Computed values

TaWMo2 [P4/mmm], neutral Ta vacancy, 32-atom cell, from the pure elements
functional: r2SCAN+SOC
formation enthalpy: 5.04 eV

orthorhombic Ta3NbW2Ru2 [Pmm2, orthorhombic], neutral Ru vacancy (VRu), 32-atom simulation cell, with respect to the elemental phases
functional: PET-OMat-S (machine-learned potential)
formation enthalpy: 2.54 eV